## TiZrN2 (P4/mmm)
rev-vdW-DF2 results
E_f: -1.95 eV per atom

## MgAl2S2Se2 (I41md)
PET-OMAD-S (machine-learned potential) results
E_f: -1.08 eV per atom

## GeBiSb3Se7 (P3m1)
DFT-LDA results
E_f: -0.25 eV per atom

## In2GaAlP4 (P3m1)
DFT-LDA results
remark: doubtful: it includes the strain energy of another functional's geometry
E_f: -0.32 eV per atom